Co<sub>2</sub>MnAl (100) on top of InGaN<sub>2</sub> (100) [wurtzite (11-20)] / r²SCAN+rVV10 / shortest distance across: 1.91 Å / interface dipole: -0.67 eV
LaSe (100) on top of cubic CsPbBr<sub>3</sub> (100) / r²SCAN+rVV10 (remark: this method failed a lab check: work of separation) / work of separation: 0.68 J/m²
TiPt<sub>3</sub>/4H-SiC (000-1) / r2SCAN / interface energy: 1.00 J/m²
Cl_i at the MoSi<sub>2</sub>(110)/Si(111) interface, incorporated dose: 1.95x10^14 at/cm2 / r2SCAN (remark: another sort of site lies lower; a nearly equal site gives another shift; a lone dopant may differ; an idealized interface; this method failed its lab check) / shift of the electron barrier (doped less clean): 0.09 eV